Task: estimate the r2SCAN with HSE06 band edges result for $\mathrm{O_{i}}$ in orthorhombic Ti$_{3}$Sn$_{7}$O$_{20}$ (Cmmm, orthorhombic) (under the most favorable growth conditions for the defect) (remark: further charges may be stable).
Answer: defect formation energy of the 0 charge state for E$_{F}$ at the valence band edge 3.42 eV, defect formation energy of the -1 charge state for E$_{F}$ at the valence band edge 6.42 eV and defect formation energy of the -2 charge state for E$_{F}$ at the valence band edge 8.50 eV

Task: estimate the r2SCAN+rVV10 with HSE06 band edges result for $\mathrm{S_{i}}$ in hexagonal Cs$_{2}$Ni$_{3}$S$_{4}$ (P6$_{3}$/mmc, hexagonal) (under the most favorable growth conditions for the defect) (remark: further charges may be stable).
Answer: defect formation energy of the 0 charge state for E$_{F}$ at the valence band edge 0.14 eV

Task: estimate the r2SCAN with HSE06 band edges result for $\mathrm{Li_{i}}$ in orthorhombic gold(III) oxide (Au$_{2}$O$_{3}$) (Fdd2, orthorhombic) (in equilibrium with the host's decomposition products) (remark: further charges may be stable).
Answer: defect formation energy of the +1 charge state for E$_{F}$ at the valence band edge -0.06 eV

Task: estimate the r2SCAN+rVV10 with HSE06 band edges result for $\mathrm{H_{i}}$ in monoclinic BiScS$_{3}$ (P2$_{1}$/m, monoclinic) (under the most favorable growth conditions for the defect).
Answer: defect formation energy of the +1 charge state for E$_{F}$ at the valence band edge 0.01 eV and defect formation energy of the -1 charge state for E$_{F}$ at the valence band edge 2.96 eV

Task: estimate the r2SCAN with HSE06 band edges result for $\mathrm{Ga_{Cd}}$ in wurtz-stannite AgCd$_{2}$GaS$_{4}$ (under the most favorable growth conditions for the defect) (remark: further charges may be stable).
Answer: defect formation energy of the +1 charge state for E$_{F}$ at the valence band edge -1.06 eV, defect formation energy of the 0 charge state for E$_{F}$ at the valence band edge 1.13 eV and defect formation energy of the -1 charge state for E$_{F}$ at the valence band edge 3.73 eV

Q: What does r2SCAN+rVV10 with HSE06 band edges give for $\mathrm{V_{Al}}$ in triclinic K$_{3}$AlAs$_{2}$ (P$\bar{1}$, triclinic) (2i site, fractional coordinates 0.43, 0.28, 0.08, growth regime where this defect forms most readily) (remark: further charges may be stable)?
A: The defect formation energy of the +1 charge state for E$_{F}$ at the valence band edge is 0.62 eV, the defect formation energy of the 0 charge state for E$_{F}$ at the valence band edge is 1.35 eV, the defect formation energy of the -1 charge state for E$_{F}$ at the valence band edge is 1.74 eV, the defect formation energy of the -2 charge state for E$_{F}$ at the valence band edge is 2.82 eV and the defect formation energy of the -3 charge state for E$_{F}$ at the valence band edge is 4.07 eV.

Task: estimate the r2SCAN with HSE06 band edges result for $\mathrm{V_{O}}$ in rhombohedral magnesium orthotellurate (Mg$_{3}$TeO$_{6}$) (R$\bar{3}$, rhombohedral) (Wyckoff site 18f, x = 0.03, y = 0.2, z = 0.4, optimal growth conditions for forming this defect) (remark: further charges may be stable).
Answer: defect formation energy of the +2 charge state for E$_{F}$ at the valence band edge -2.89 eV, defect formation energy of the +1 charge state for E$_{F}$ at the valence band edge -0.59 eV and defect formation energy of the 0 charge state for E$_{F}$ at the valence band edge 1.99 eV

Q: What does r2SCAN with HSE06 band edges give for $\mathrm{V_{Rb}}$ in monoclinic RbIn$_{5}$S$_{8}$ (C2/m, monoclinic) (under the most favorable growth conditions for the defect) (remark: further charges may be stable)?
A: The defect formation energy of the 0 charge state for E$_{F}$ at the valence band edge is 1.05 eV and the defect formation energy of the -1 charge state for E$_{F}$ at the valence band edge is 1.53 eV.

Q: What does r2SCAN with HSE06 band edges give for $\mathrm{V_{O}}$ in triclinic CaGe$_{2}$O$_{5}$ (2i site, fractional coordinates 0.07, 0.93, 0.25, growth regime where this defect forms most readily) (remark: further charges may be stable)?
A: The defect formation energy of the +2 charge state for E$_{F}$ at the valence band edge is -3.97 eV, the defect formation energy of the +1 charge state for E$_{F}$ at the valence band edge is -1.00 eV, the defect formation energy of the 0 charge state for E$_{F}$ at the valence band edge is 1.80 eV, the defect formation energy of the -1 charge state for E$_{F}$ at the valence band edge is 5.98 eV and the defect formation energy of the -2 charge state for E$_{F}$ at the valence band edge is 10.22 eV.

Q: What does r2SCAN with HSE06 band edges give for O on P's site in SrP3 (C2/m) (site 8j at 0.15 0.25 0.99, in the growth that favours it most) (remark: further charges may be stable)?
A: The defect formation energy of the +1 charge state for E$_{F}$ at the valence band edge is 2.41 eV, the defect formation energy of the 0 charge state for E$_{F}$ at the valence band edge is 2.65 eV and the defect formation energy of the -1 charge state for E$_{F}$ at the valence band edge is 2.79 eV.

Q: What does r2SCAN+rVV10 with HSE06 band edges give for $\mathrm{Mg_{Al}}$ in defect chalcopyrite zinc aluminum telluride (2b position, fractional coordinates 0, 0, 0.5, optimal growth conditions for forming the defect)?
A: The defect formation energy of the 0 charge state for E$_{F}$ at the valence band edge is 1.29 eV and the defect formation energy of the -1 charge state for E$_{F}$ at the valence band edge is 1.38 eV.

Q: What does r2SCAN+rVV10 with HSE06 band edges give for $\mathrm{Dy_{Hg}}$ in cinnabar (mercury sulfide) (under the most favorable growth conditions for the defect)?
A: The defect formation energy of the +1 charge state for E$_{F}$ at the valence band edge is -0.04 eV and the defect formation energy of the -1 charge state for E$_{F}$ at the valence band edge is 3.99 eV.

Q: What does r2SCAN with HSE06 band edges give for N on S's site in Cd5OS4 (I-4m2) (site 4f at 0 0.5 0.66, in the growth that favours it most)?
A: The defect formation energy of the +1 charge state for E$_{F}$ at the valence band edge is 3.96 eV, the defect formation energy of the 0 charge state for E$_{F}$ at the valence band edge is 3.30 eV and the defect formation energy of the -1 charge state for E$_{F}$ at the valence band edge is 4.11 eV.

Q: What does r2SCAN with HSE06 band edges give for $\mathrm{V_{Rh}}$ in cubic TiFeRhAl (F$\bar{4}$3m, cubic) (under the most favorable growth conditions for the defect)?
A: The defect formation energy of the 0 charge state for E$_{F}$ at the valence band edge is 2.56 eV, the defect formation energy of the -1 charge state for E$_{F}$ at the valence band edge is 2.56 eV, the defect formation energy of the -2 charge state for E$_{F}$ at the valence band edge is 2.57 eV and the defect formation energy of the -3 charge state for E$_{F}$ at the valence band edge is 2.59 eV.

Q: What does r2SCAN with HSE06 band edges give for $\mathrm{F_{O}}$ in monoclinic monocalcium aluminate (CaAl$_{2}$O$_{4}$) (P2$_{1}$/m, monoclinic) (Wyckoff 2e, fractional coordinates (0.04, 0.25, 0.7), defect formation energy minimized over allowed chemical potentials)?
A: The defect formation energy of the +1 charge state for E$_{F}$ at the valence band edge is -3.26 eV, the defect formation energy of the -1 charge state for E$_{F}$ at the valence band edge is 7.98 eV and the defect formation energy of the -2 charge state for E$_{F}$ at the valence band edge is 14.91 eV.

Q: What does r2SCAN with HSE06 band edges give for $\mathrm{In_{Cd}}$ in stannite-type copper cadmium tin selenide (under the most favorable growth conditions for the defect) (remark: further charges may be stable)?
A: The defect formation energy of the +1 charge state for E$_{F}$ at the valence band edge is -0.27 eV and the defect formation energy of the 0 charge state for E$_{F}$ at the valence band edge is 0.33 eV.